compound & space group & case & theory & remark & result \\
\hline
NH$_2$NH on the TMM-covered Ru(0001) surface (2.0 TMM nm⁻²) & - & 1.02 nm² cell, tmm: trimethylenemethane & rev-vdW-DF2 & this method missed its lab check on clean surfaces & E$_{form}$ using NH$_3$ gas and H$_2$ gas as references 0.28 eV; adsorption energy relative to that on the clean surface (positive = destabilized) 0.24 eV \\
1T-HfS$_2$-monolayer-supported Nb4 cluster & - & putative global minimum, unreacted with the surface & rev-vdW-DF2 & the same calculation in r2SCAN+rVV10 missed its lab check; rests on an intact structure that is metastable against reacting with the surface & energy gain per atom on clustering of isolated adatoms (positive if clustering is favourable) 0.32 eV; E$_f$/atom, referenced to the bulk metal 1.81 eV; ΔE of fission into supported clusters of size 2 and 2 1.41 eV \\
B1-phase AlN with Mg occupying 16.7% and Sn occupying 16.7% of cation sites & - & fully relaxed, single Al$_{32}$Mg$_8$Sn$_8$N$_{48}$ SQS & r2SCAN+rVV10 & - & mean Bader charge on Al atoms 2.53 e; mean Bader charge on Sn atoms 2.24 e; mean Bader charge on Mg atoms 1.72 e; mean Bader charge on N atoms -2.35 e \\
reaction Al(N(CH3)2)2(acac)* → Al(N(CH3)2)(acac)* + N(CH3)2* on Al-terminated NiAl(100) & - & acac: acetylacetonate & RPBE//rev-vdW-DF2 & - & E$_a$ from the adsorbed reactant 0.50 eV; transition-state level on the energy profile, with the gas-phase reactant as zero -1.09 eV \\
Cu & Fm-3m & Zr-S pair (Zr on Cu's site and S on Cu's site), 108-site supercell & DFT (r2SCAN) & not checked against measurements; only an order of magnitude, with no vibrational entropy & common logarithm of the equilibrium pair formation constant at 100 °C (pairs over the product of unbound solutes, each normalised per host atom, at infinite dilution) 7.8; common logarithm of the equilibrium pair formation constant at 400 °C (pairs over the product of unbound solutes, each normalised per host atom, at infinite dilution) 4.8 \\
amorphous In-Ga-Zn-O (In:Ga:Zn = 3:1:2) & - & O vacancy with one H 2.2 Å away (charge 0; as H on metal; the missing O was bonded to 2 In and 1 Ga; the metals nearest to the vacant site are Ga at 1.7 Å, In at 2.0 Å, In at 2.4 Å, Ga at 3.4 Å and Zn at 3.5 Å) & HSE06 on r2SCAN geometries & not checked against measurements; a learned potential made the glass; this form is never the stable one in HSE06 & RMS field spread σ$_B$ of the whole In, Ga and H EPR hyperfine pattern about its center of gravity 100.4 mT; residual In, Ga and H hyperfine-induced ESR width without the dominant nucleus (SD of the full spectrum about its centre) 41.5 mT; spin-density participation ratio normalised to a cell of about 170 atoms 0.034 \\
rutile GeO$_2$ & P4$_2$/mnm & Tc$_{\mathrm{Ge}}$ center, charge 0, spin 3/2, about D2h symmetry, nucleus: Ge with 6 O at 1.88 to 1.90 Å, 3.45 Å from the atom with the most spin, mean of 4 alike & hybrid DFT (HSE06) & the isotropic part lacks core polarization & smallest-magnitude principal value of the ⁷³Ge hyperfine tensor -1.91 MHz; germanium-73 hyperfine tensor eigenvalue with the middle absolute value -1.91 MHz; largest-magnitude principal value of the ⁷³Ge hyperfine tensor -2.31 MHz \\
BP & F$\bar{4}$3m & under uniaxial tension along [110], all other stress components relaxed & DFT (r2SCAN) & - & elastic strain energy per atom under a tensile strain of 1% 1.5 meV per atom; elastic strain energy per atom under a tensile strain of 2.5% 8.7 meV per atom; elastic strain energy per atom under a tensile strain of 5% 32.9 meV per atom; elastic strain energy per atom under a tensile strain of 7.5% 70.2 meV per atom; elastic strain energy per atom under a tensile strain of 10% 118.2 meV per atom; elastic strain energy per atom under a tensile strain of 12.5% 174.8 meV per atom \\